Calculated properties

[r2SCAN meta-GGA] amorphous InGaZnO4 (a-InGaZnO4), Zn atom (bonded to 4 O; 2.76 Å from the defect) at interstitial H (charge -1; as a hydroxyl; nearest metals Zn at 2.4 Å, In at 2.6 Å, In at 2.6 Å, Zn at 2.8 Å and In at 3.2 Å) (remark: not checked against measurements; a learned potential made the glass; it may ionize in a larger cell; metals trap two of the electrons, and in HSE06 such forms are almost never as stable as charge +1; includes a lasting rearrangement of the glass; without the cell's charged background, about 0.2 eV higher per unit of positive charge; with the core hole its sign may differ): initial-state Zn 1s binding-energy shift (relative to its element's mean in the defect-free film) = 0.26 eV, initial-state Zn 1s binding-energy shift (relative to the same atom without the defect) = 0.21 eV